First-principles data

When the oxidation of Si(GeH3)(SiH3)(OH)-SiH3 (a cluster analogue of SiGe) at its Si-Si linkage by H2O2 in aqueous media (3 further explicit waters, etchant at 1 mol/L, multistep oxidation) is calculated with LC-ωPBE-D3(BJ)/SMD//B3LYP-D4 (remark: this method missed its lab check), the effective activation Gibbs energy at 25 °C (maximum rise above the lowest preceding minimum, reactants included) is 126.4 kJ/mol and the log₁₀(k_TST/s⁻¹) per bond (25 °C, [etchant] = 1 M) is -9.3.
We ran r2SCAN on an O atom (of a hydroxyl; neighbours Zn at 2.14 Å (which has 4 O), In at 2.20 Å (6 O), In at 2.40 Å (6 O); H at 1.002 Å; 1.0 Å from the defect) at interstitial H (charge -1; as a hydroxyl; nearest metals In at 2.2 Å, Zn at 2.4 Å, Zn at 2.5 Å, In at 2.5 Å and In at 2.9 Å) in amorphous In-Ga-Zn oxide (In:Ga:Zn = 5:1:6) (remark: not checked against measurements; a learned potential made the glass; metals trap two of the electrons, and in HSE06 such forms are almost never as stable as charge +1; includes a lasting rearrangement of the glass; without the cell's charged background, about 0.2 eV higher per unit of positive charge; with the core hole its sign may differ) and found that its initial-state O 1s core-level binding energy shift relative to the O average in the defect-free film is 0.73 eV and its initial-state ΔBE(O 1s) vs. the same atom without the defect is 0.73 eV.
We ran r2SCAN on a Ga atom (bonded to 5 O; 3.93 Å from the defect) at an O vacancy (charge +2; the missing O was bonded to 2 In and 1 Ga; nearest metals In at 2.4 Å, In at 2.5 Å, Ga at 2.9 Å, Ga at 3.0 Å and Zn at 3.1 Å) in reduced-density amorphous InGaZnO4 (ρ = 5.53 g cm⁻³) (remark: such values missed their lab check; a learned potential made the glass) and found that its nuclear quadrupole coupling constant C_Q of ⁷¹Ga is 19.8 MHz and its quadrupole asymmetry parameter η is 0.63.
We ran r2SCAN+rVV10 on a van der Waals heterostructure of monolayer WS2 on polar monolayer Ga2S3 (α-In2Se3 structure) (2×2 on √3×√3 cells, rotated by 30°, the polar layer strained to fit, as the polar layer's dipole switches from away from WS2 to toward it) (remark: not checked against measurements) and found that its change in areal energy density is 0.55 meV Å⁻², its change in electrostatic potential difference (top vacuum minus bottom vacuum) is 3.000 V, its change in the valence band discontinuity ΔE_v (WS2 minus polar layer) is -1.423 eV, its variation of the conduction band offset (CBO), taken as WS2 minus the polar layer is -1.459 eV and its change in the average electrostatic potential at the WS2 atoms relative to that at the polar-layer atoms is 1.472 V.